Calculated properties

thermal ALD of NiSi onto the (111) surface of NiSi, Ni/Si-terminated, from bis(ethylcyclopentadienyl)nickel(II), SiHCl3 and H2 in sequence, doses: 10 Pa for 2 s then 100 Pa for 10 s then 100 Pa for 10 s, with 5 s purges / a mean-field microkinetic model on r2SCAN+rVV10//rev-vdW-DF2 (worse than guessing on published processes) (remark: this model missed its lab check; growth from the precursor alone may be false; the model has no sink for the precursor's carbon, so any that stays limits growth; no growth of NiSi, with solid SiC favoured; that may be false, as this functional puts deposition too far uphill; not yet steady) / net Ni growth per cycle (200 °C): 0.035 atoms/nm² / net Si growth per cycle (200 °C): 0.00 atoms/nm²
thermal ALD, Ni(tmeda)Cl2 → CH3OH, Ni on Ni(111), doses: 10 Pa for 2 s then 100 Pa for 10 s, with 5 s purges, tmeda: tetramethylethylenediamine / a mean-field microkinetic model on RPBE//rev-vdW-DF2 (worse than guessing on published processes) (remark: this model missed its lab check; the model has no sink for the precursor's carbon, so any that stays limits growth; the precursor may be bound too weakly, as this method favours another spin; no growth of Ni, with solid C favoured; that may be false, as this functional puts deposition too far uphill) / net Ni growth per cycle (100 °C): 0.00 atoms/nm² / net Ni growth per cycle (200 °C): 0.00 atoms/nm² / net Ni growth per cycle (300 °C): 0.028 atoms/nm²